Simulation summary

| Compound | Symmetry | Case | Theory | Remark | Energy of formation [eV] |
|---|---|---|---|---|---|
| Al$_3$GaIn$_2$P$_6$ | P3m1, no. 156 | point defect V$_{In}^{0}$ (site 2 of 2), 36-atom cell, μ$_i$ = μ$_i$(pure element) | DFT-LDA | doubtful: it includes the strain energy of another functional's geometry | 4.1 |
| Ga6AlAsSb6 | Imm2 | neutral Al-on-Sb antisite (site 3 of 3), 28-atom cell, from the pure elements | MS-PBEl | doubtful: it includes the strain energy of another functional's geometry | 1.7 |
| F$_6$GaTl | R-3, no. 148 | point defect V$_{Tl}^{0}$, 32-atom cell, μ$_i$ = μ$_i$(pure element) | r2SCAN+rVV10 | - | 12.2 |
| Ge$_3$Si$_6$Sn$_5$ | P1, no. 1 | point defect Sn$_{Si}^{0}$ (next to 2 Ge, 1 Si and 1 Sn), 28-atom cell, μ$_i$ = μ$_i$(pure element) | r²SCAN | - | 0.0 |
| MgS$_4$Ta$_2$ | Imm2, no. 44 | point defect S$_{Mg}^{0}$, 35-atom cell, μ$_i$ = μ$_i$(pure element) | GGA-PBEsol | - | 1.9 |
| LaYPS | R3m | neutral Y interstitial, 52-atom cell, from the pure elements | r²SCAN | - | 4.9 |
| Ag$_2$HgS$_3$SnTe | Cm, no. 8 | point defect V$_{Te}^{0}$, 32-atom cell, μ$_i$ = μ$_i$(pure element) | GGA-PBEsol | - | 0.8 |
| ordered Mg$_{0.4}$Zn$_{0.6}$Se$_{0.6}$Te$_{0.4}$ | Cm, no. 8 | point defect V$_{Zn}^{0}$ (site 3 of 3), 30-atom cell, μ$_i$ = μ$_i$(pure element) | MACE-MPA-0 (machine-learned potential) | - | 2.0 |
| AgMn$_2$Pd$_9$ | P4/mmm, no. 123 | point defect Mn$_{Ag}^{0}$, 48-atom cell, μ$_i$ = μ$_i$(pure element) | GGA-PBEsol | - | -0.5 |
| Al$_{12}$Mo$_2$TaTi | I4/mmm, no. 139 | point defect V$_{Mo}^{0}$, 32-atom cell, μ$_i$ = μ$_i$(pure element) | r2SCAN+rVV10 | doubtful: it includes the strain energy of another functional's geometry | 1.8 |
| YRuP | P-62m | neutral P vacancy (next to 3 Ru and 6 Y), 27-atom cell, from the pure elements | PET-MAD-S 1.6 (machine-learned potential) | - | 4.0 |
| Hf$_3$N$_6$NbTa$_2$ | P3m1, no. 156 | point defect V$_{Hf}^{0}$ (site 2 of 3), 48-atom cell, μ$_i$ = μ$_i$(pure element) | PET-MAD-S 1.6 (machine-learned potential) | - | 2.6 |